Task: estimate the RPBE + dilute-defect thermodynamics result for WSi2 in I4/mmm (0.2 at.% excess W) (remark: the same calculation in r2SCAN missed its lab check on diffusion in compounds; a lower path may exist; may not be converged with the cell's size).
Answer: effective activation energy for diffusion along c via the Si antisite-vacancy pair at 300 °C (formation + migration) 17.25 eV, effective activation energy for diffusion along c via the W antisite-vacancy pair at 300 °C (formation + migration) 3.11 eV, effective diffusion activation energy parallel to c at 300 °C, divacancy mechanism, including formation and migration terms 9.57 eV and apparent activation energy for diffusion parallel to c by the W interstitial mechanism at 300 °C, formation and migration energies combined 9.20 eV